compound & symmetry & functional & density of states within about 0.2 eV of the Fermi energy [states/eV per atom] \\
\hline
IrGe & P2$_{1}$3, No. 198 & r²SCAN & 0.167 \\
V$_{4}$C$_{3}$ & C2/m, No. 12 & DFT-LDA & 0.580 \\